Simulation summary

## monoclinic HfO$_{2}$, W at the Hf position complexed with La at the Hf position ($\mathrm{W_{Hf}}$–$\mathrm{La_{Hf}}$), charge -2, spin 3/2, about C1 symmetry, nucleus: O with 1 Hf at 2.02 Å, 1 W at 2.03 Å and 1 La at 2.24 Å, 2.03 Å from the atom with the most spin
HSE06 results
p-orbital spin population in the atom's PAW sphere: 0.026 electrons

## hydroxyl-covered (0001) facet of hexagonal-phase La$_{2}$O$_{3}$ (10.0 OH/nm²), band of the O-H stretch of weakly hydrogen-bonded OH bonded to three La (the higher in wavenumber of 2 such; 2 modes per cell) at the reacting site before the step O-H* + MoO2Cl2 → O-MoO2Cl* + HCl, computational cell 1.2 nm² in area
PBEsol results
remark: one of several forms of this termination
average length of the stretching bonds: 0.979 Å

## β-Si$_{3}$N$_{4}$ (P6$_{3}$/m), Ti at the Si position complexed with C at the Si position ($\mathrm{Ti_{Si}}$–$\mathrm{C_{Si}}$), net magnetization 0 μB (q = -2), 1 μB (q = -3), metastable geometry for q = -3
DD-r²SCAN results
remark: the spin is unsure; such barriers missed their lab check, and real ones can be far lower
electron capture barrier E$_{b}$ (classical, CCD, initial charge state q = -2): 0.18 eV
nonradiative electron capture barrier in the Marcus approximation, charge state -2 before capture: 0.17 eV

## H-covered Nb(110) at a coverage of 19.6 H atoms/nm², starting from the clean surface, periodic surface cell, 0.92 nm² in area
r²SCAN+rVV10 results
n$_{bb}$,broken per simulation cell: 0

## HI* → H* + I* on CO-precovered Mo(110) (12.5 CO/nm²), slab area 1.12 × 10⁻¹⁴ cm² per cell
optB88-vdW//rev-vdW-DF2 results
remark: the same calculation in rev-vdW-DF2 missed its lab check on clean surfaces' barriers; the clean surface was searched harder than the layer; the saddle is mainly another motion than the bond's breaking; it binds differently on the clean surface; the clean surface's value is doubtful
change in apparent activation energy relative to the clean surface, both measured from the gas phase: 1.57 eV

## SnO$_{2}$(110) (rutile, initially clean) following 1:2 O-to-F exchange of 0.8 O/nm², periodic surface cell, 1.29 nm² in area
HSE06//r²SCAN+rVV10 results
remark: sensitive to the slab's thickness
E$_{vac}$(modified) − E$_{vac}$(unmodified), each relative to the potential deep in the slab: 0.30 eV

## the reaction AlCpI* → Al(Cp)* + I* on Al-terminated D023-ZrAl3(110)
rev-vdW-DF2 results
Al-I separation at the saddle point for the dissociating bond: 3.14 Å
magnitude of the imaginary frequency at the transition state in the rigid-slab approximation: 20 cm^-1
net QTAIM charge on the adsorbate in the transition state: -0.77 e
E$_{ZPE}$(TS) − E$_{ZPE}$(IS): -0.01 eV

## missing As atom near the interface of an Al$_{2}$O$_{3}$ film on In$_{0.5}$Ga$_{0.5}$As(110), interface 2, lower (110) surface of In$_{0.5}$Ga$_{0.5}$As adjoining Al$_{2}$O$_{3}$: site 9.1 Å within In$_{0.5}$Ga$_{0.5}$As, bonded to 2 Ga + 2 In
TASK results
remark: one site in one model; one charge is only metastable; the defect moves or rebonds away from this site; the same calculation in HSE06 missed its lab check
trap energy E$_{T}$ − E$_{V}$ for the -1/-3 transition, with respect to the In$_{0.5}$Ga$_{0.5}$As valence band: 1.08 eV
trap energy E$_{T}$ − E$_{V}$ for the -2/-3 transition, with respect to the In$_{0.5}$Ga$_{0.5}$As valence band: 1.00 eV

## Si, Pt substitutional complexed with a B substitutional ($\mathrm{Pt_{Si}}$–$\mathrm{B_{Si}}$), most stable configuration of each charge state
HSE06 results
lowest principal value of the force dipole tensor at defect charge q = -1, Fermi level at the top of the valence band (positive when it dilates the crystal): -18.4 eV
middle eigenvalue of the elastic dipole tensor, charge state -1, E$_{F}$ at the valence band maximum (positive for lattice expansion): -18.4 eV
largest elastic dipole eigenvalue at charge -1, Fermi energy at the valence-band maximum (positive if the lattice expands): -3.7 eV

## α-cristobalite SiO$_{2}$(101) with a single-silanol density of 4.9 nm⁻², reaction O-AlEt2* + H2 → O-AlHEt* + C2H6 (co-reactant's ligand exchange; following O-H* + AlEt3 → O-AlEt2* + C2H6; the grafted Al is bonded to one O and one OH of the surface), simulation box cross-sectional area: 1.63 nm2
HSE06-D3(BJ)//r²SCAN+rVV10 with a ωB97M-V cluster correction results
remark: not checked against measurements; includes a rearrangement after desorption
energy required to desorb the gaseous product: -0.34 eV

## interstitial hydrogen close to the interface between Al$_{2}$SiO$_{5}$ and GaN(0001), 2.8 Å inside the amorphous Al$_{2}$SiO$_{5}$ from interface 2, where it meets the N face (000-1) of GaN, charge +1 geometry bonded to 1 O, charge -1 geometry bonded to 1 Al
HISS results
remark: one site in one model; its depth differs with its charge; the same calculation in HSE06 missed its lab check
effective correlation energy U for defect charge q = 0: -4.11 eV

## RhSi (Pnma), Be at an interstitial site ($\mathrm{Be_{i}}$)
PBEsol on r²SCAN geometries results
remark: not checked against measurements
solution energy of Be relative to bulk Be: 0.38 eV

## thermal ALD of WSi2 on Si-terminated tetragonal WSi2(112) from WCl5, then Si2H6, doses: 10 Pa for 2 s then 100 Pa for 10 s, with 5 s purges
a mean-field microkinetic model on RPBE//rev-vdW-DF2 (worse than guessing on published processes) results
remark: this model missed its lab check; some by-products' volatility is assumed; saturation is unsure, as dense layers rebuild the surface; no growth of WSi2; that may be false, as this functional puts deposition too far uphill
net number of Si atoms deposited per unit area per cycle at 100 °C: -0.012 atoms/nm²
net number of W atoms deposited per unit area per cycle at 100 °C: 0.00 atoms/nm²

## bare Co(0001), ordered monolayer of the alkyne C20H38 (R-C≡CH → RCC* + ½ H2, R = octadecyl), 3.81 molecules per nm², 1 per cell
rev-vdW-DF2 results
remark: not checked against measurements
monolayer formation energy per molecule from the uncoated substrate and the vapor (negative values favorable): -3.50 eV
areal reaction energy ΔE/A (uncoated surface and gas as reference, ΔE < 0 favorable): -13.3 eV/nm²
WF of the uncoated surface: 5.22 eV

## amorphous multicomponent oxide with In, Ga and Zn cations in a mole ratio of 3:2:1, Ga atom (bonded to 4 O; 2.49 Å from the defect) at an O vacancy holding two H (charge +2; as one H on metal and a hydroxyl; the missing O was bonded to 3 In and 1 Ga; nearest metals In at 2.1 Å, In at 2.2 Å, Ga at 2.4 Å, In at 2.4 Å and Ga at 3.7 Å)
LAK on r²SCAN geometries results
remark: such values missed their lab check; a learned potential made the glass
C_Q(⁷¹Ga): 21.1 MHz

## Ir(cyclo[CCH$_{2}$CH$_{2}$CHCHCH$_{2}$CH$_{2}$CH])(C2H5C5H4) adsorbed on Ir(100)
rev-vdW-DF2 results
remark: an adsorbate's ring lies on the surface, and has nearly left its metal
shortest adsorbate-surface Ir-Ir bond length: 2.52 Å
shortest adsorbate-to-substrate C–Ir bond distance: 2.07 Å
longest C–C bond in the adsorbed species: 1.55 Å
longest iridium-carbon bond length in the adsorbate: 2.10 Å